| compound | case | method | shortest bond length Al-Ru [Å] | longest bond length Al-Ru [Å] | shortest bond length Al-Al [Å] | longest bond length Al-Al [Å] | bond length Al-Al (to the adsorbate) [Å] |
|---|---|---|---|---|---|---|---|
| clean RuAl(110) | surface Al atom (bonded to 6 Ru and 4 Al, and to Al of the adsorbate; 0.1 Å below the adsorbate-free surface's top heavy atom) beside intact adsorbed AlEt3, surface coverage 1.00 nm⁻² | r2SCAN+rVV10 | 2.49 | 2.62 | 2.83 | 3.00 | 2.69 |